Computed values

Task: estimate the rSCAN result for B₆NbSc₂ (No. 191).
Answer: enthalpy of formation -0.97 eV/atom

Task: estimate the PBEsol result for Ga₂NdSb (No. 123).
Answer: calculated density 7.788 g/cm^3, mean NN distance 3.118 Å, cell length a 4.448 Å, c 4.371 Å and avg. NN distance at the Nd site (12 neighbors) 3.127 Å

Task: estimate the r²SCAN result for AuBiLaSb (No. 25) ([001] axis strained uniaxially by -1%).
Answer: density of states N(E) averaged over approximately EF ± 0.2 eV 0.332 states/eV per atom, energy difference ΔE with respect to the unstrained lattice 0.293 meV/atom and longitudinal stress in uniaxial tension (+) or compression (−) -0.332 GPa

Task: estimate the vdW-DF-cx result for Al₄MgSr (No. 191).
Answer: theoretical electronic band gap 0.00 eV

Task: estimate the r²SCAN result for HfSb₄Sr₂Zr (No. 10).
Answer: avg. NN distance at the Sr site (6 neighbors) 3.301 Å

Task: estimate the PBEsol result for Ba₂GaNbO₆ (No. 225) (remark: doubtful).
Answer: electron band mass 1.58 m₀

Task: estimate the r²SCAN result for Sc2IrCoGa4 (Amm2) (-1% biaxial strain in the (001) plane).
Answer: V/N 15.9 Å³ per atom

Q: What does PBEsol give for FePd₂Pt (No. 156) (magnetic configuration: parallel)?
A: The magnetic moment is 0.92 μ_B/atom.